DFT results

We ran harmonic transition-state theory on optB88-vdW//rev-vdW-DF2 on the cyclo[BBB](ad) → BBB(ad) isomerization at the Ru(0001) surface (remark: the same calculation in rev-vdW-DF2 missed its lab check on barriers) and found that its 200 °C forward rate constant, log10(k/s⁻¹) is 12.0, its 300 °C forward rate constant, log10(k/s⁻¹) is 12.2, its 400 °C forward rate constant, log10(k/s⁻¹) is 12.3 and its decadic logarithm of the backward rate coefficient in s⁻¹ at 300 °C is 4.5. We ran harmonic transition-state theory on RPBE//rev-vdW-DF2 on F–Si bond scission of SiF* to F* + Si* over Mo(111) and found that its 200 °C forward rate constant, log10(k/s⁻¹) is 10.2, its 300 °C forward rate constant, log10(k/s⁻¹) is 10.5, its 400 °C forward rate constant, log10(k/s⁻¹) is 10.8 and its log10 of the backward rate constant in site⁻¹ s⁻¹ at 300 °C and unit coverages is 6.2.